Simulation summary

| Compound | Symmetry | Case | Method | Remark | Result |
|---|---|---|---|---|---|
| AgCuAl3 | P2/m, monoclinic | +1% axial strain in the [100] direction | PET-OMat-S (machine-learned potential) | - | strain-induced change in total energy 0.389 meV/atom; longitudinal stress in uniaxial tension (+) or compression (−) 0.768 GPa |
| MoSTe | R3m, rhombohedral | biaxially strained by -1.6% in the (0001) plane | LDA | - | strain-induced change in total energy 7.717 meV/atom; mean biaxial stress (tension positive) -3.737 GPa |
| ordered MoS1.5Se0.5 | P2_1/m, monoclinic | biaxially strained by +1.2% in the (001) plane | r²SCAN+D3(BJ) | - | strain-induced change in total energy 4.160 meV/atom; mean biaxial stress (tension positive) 3.122 GPa |
| cadmium metasilicate (CdSiO3) | C2/m, monoclinic | biaxially strained by -4.5% in the (100) plane | MACE-MPA-0 (machine-learned potential) | - | strain-induced change in total energy 32.33 meV/atom; mean biaxial stress (tension positive) -6.444 GPa |
| Ni3Cu3Sn2 | Amm2 | -1.5% biaxial strain in the (001) plane | MACE-MPA-0 (machine-learned potential) | - | strain-induced change in total energy 3.792 meV/atom; mean biaxial stress (tension positive) -3.003 GPa |
| gallium antimonide-I | - | -1.6% axial strain in the [001] direction | PET-OMat-S (machine-learned potential) | - | strain-induced change in total energy 1.220 meV/atom; longitudinal stress in uniaxial tension (+) or compression (−) -0.813 GPa |
| Ga3AlP4 | Amm2 | -0.75% biaxial strain in the (001) plane | PET-OMat-S (machine-learned potential) | - | strain-induced change in total energy 0.964 meV/atom; mean biaxial stress (tension positive) -0.994 GPa |
| Na3LiNb4O12 | C2, monoclinic | biaxially strained by +1.5% in the (001) plane | r²SCAN+D3(BJ)-ATM | - | strain-induced change in total energy 4.788 meV/atom; mean biaxial stress (tension positive) 3.764 GPa |
| HfZrN | Cmmm | -0.8% biaxial strain in the (100) plane | MACE-MPA-0 (machine-learned potential) | - | strain-induced change in total energy 2.309 meV/atom; mean biaxial stress (tension positive) -2.946 GPa |
| Ge5SiN8 | Pm | +1% uniaxial strain along [001] | GGA-PBE | - | strain-induced change in total energy 0.831 meV/atom; longitudinal stress in uniaxial tension (+) or compression (−) 2.247 GPa |
| silver sulphide (Ag2S) | Cmcm, orthorhombic | +3% axial strain along [100] at fixed cross-section | MACE-MPA-0+D3(BJ) (machine-learned potential) | doubtful: it relaxed to a cell whose proportions differ from the given one's by over 8% | strain-induced change in total energy 5.888 meV/atom; longitudinal stress in uniaxial tension (+) or compression (−) 3.131 GPa |
| Li3TlTe3 | Pm-3m, cubic | biaxially strained by +1% in the (111) plane | MACE-MPA-0 (machine-learned potential) | - | strain-induced change in total energy 0.672 meV/atom; mean biaxial stress (tension positive) 0.336 GPa |
| In2Ga2SSe3 | P3m1, trigonal | biaxially strained by -3% in the (0001) plane, cell otherwise fixed | MACE-MPA-0+D3(BJ) (machine-learned potential) | - | strain-induced change in total energy 16.80 meV/atom; mean biaxial stress (tension positive) -3.535 GPa |
| BaSrZrTiO6 | Pmm2, orthorhombic | +0.75% axial strain in the [001] direction | MACE-MPA-0 (machine-learned potential) | - | strain-induced change in total energy 0.291 meV/atom; longitudinal stress in uniaxial tension (+) or compression (−) 0.863 GPa |
| Sn3SeTe2 | I4/mmm, tetragonal | under +3.6% shear between [001] and [100] | PET-OMat-S (machine-learned potential) | - | strain-induced change in total energy 1.174 meV/atom; shear stress τ 0.348 GPa |
| cesium hexafluorotitanate (Cs2TiF6) | P-3m1, trigonal | +1.2% axial strain in the [1-100] direction | GGA-PBEsol | - | strain-induced change in total energy 0.381 meV/atom; longitudinal stress in uniaxial tension (+) or compression (−) 0.396 GPa |
| YNbPtZn | Pm | -1% biaxial strain in the (001) plane | CHGNet 0.3.0 (machine-learned potential) | doubtful: it relaxed to a cell whose proportions differ from the given one's by over 8% | strain-induced change in total energy 1.358 meV/atom; mean biaxial stress (tension positive) -1.204 GPa |
| ThTi2O6 | C2/m | +3% uniaxial strain along [001], other dimensions held | SevenNet-l3i5 (machine-learned potential) | - | strain-induced change in total energy 8.728 meV/atom; longitudinal stress in uniaxial tension (+) or compression (−) 6.759 GPa |
| GaAl2N3 | Cmc2_1, orthorhombic | biaxially strained by -2.4% in the (001) plane, cell otherwise fixed | GGA-PBEsol | - | strain-induced change in total energy 20.38 meV/atom; mean biaxial stress (tension positive) -13.28 GPa |
| δ-tungsten mononitride | - | biaxially strained by -1.5% in the (0001) plane | PET-MAD-S 1.6 (machine-learned potential) | - | strain-induced change in total energy 8.730 meV/atom; mean biaxial stress (tension positive) -9.701 GPa |
| Ru2CuAl | Pmn2_1, orthorhombic | biaxially strained by +1.5% in the (001) plane | PET-OMAD-S (machine-learned potential) | - | strain-induced change in total energy 5.005 meV/atom; mean biaxial stress (tension positive) 4.345 GPa |
| beta-HGaO2 | Pmn21 | -1% biaxial strain in the (001) plane | PET-OMat-S (machine-learned potential) | - | strain-induced change in total energy 1.621 meV/atom; mean biaxial stress (tension positive) -3.201 GPa |
| zinc-blende InP | F-43m | -3% uniaxial strain along [110], other dimensions held | GFN1-xTB (tight binding) | - | strain-induced change in total energy 8.262 meV/atom; longitudinal stress in uniaxial tension (+) or compression (−) -3.383 GPa |
| BaCdSb2 | I4/mmm, tetragonal | biaxially strained by -1.5% in the (001) plane | GGA-PBEsol | - | strain-induced change in total energy 4.210 meV/atom; mean biaxial stress (tension positive) -1.475 GPa |
| SRO (SrRuO3) | I4/mcm, tetragonal | biaxially strained by -0.8% in the (001) plane | MACE-MPA-0 (machine-learned potential) | - | strain-induced change in total energy 0.872 meV/atom; mean biaxial stress (tension positive) -1.393 GPa |
| ordered PbSe0.6Te0.4 | C2/m, monoclinic | biaxially strained by -1.6% in the (0001) plane | GGA-PBEsol | - | strain-induced change in total energy 3.374 meV/atom; mean biaxial stress (tension positive) -1.126 GPa |
| NaBaCeAsO6 | F-43m | -3% biaxial strain in the (001) plane | GGA-PBEsol | - | strain-induced change in total energy 27.98 meV/atom; mean biaxial stress (tension positive) -11.46 GPa |
| Ti3VSi2Ge2 | Pmmm | +1.6% biaxial strain in the (001) plane | GGA-PBE | - | strain-induced change in total energy 3.260 meV/atom; mean biaxial stress (tension positive) 2.240 GPa |
| TaVN2 | P-6m2 | +1% biaxial strain in the (0001) plane | PET-OMAD-S (machine-learned potential) | - | strain-induced change in total energy 3.858 meV/atom; mean biaxial stress (tension positive) 6.409 GPa |
| BaCaTi2O6 | Imm2 | -1% uniaxial strain along [100] | GGA-PBE | - | strain-induced change in total energy 0.926 meV/atom; longitudinal stress in uniaxial tension (+) or compression (−) -2.169 GPa |
| W2NCl8 | P-1, triclinic | biaxially strained by +2% in the (001) plane | rev-vdW-DF2 | - | strain-induced change in total energy 0.657 meV/atom; mean biaxial stress (tension positive) 0.391 GPa |
| Hf2Ti2S4TeSe3 | - | sheet, uniaxial strain εxx = +0.75%, x ∥ shortest lattice vector | PET-OMAD-S (machine-learned potential) | - | strain-induced change in total energy 0.371 meV/atom; 2D uniaxial stress σ (positive in tension) 0.441 N/m |